Be2CN2O in #194; r2SCAN+rVV10; net magnetic moment μ 0.00 μB per atom
F6RaZr in #225, (1 0 0) facet; r2SCAN meta-GGA; surface formation energy 0.22 J m-2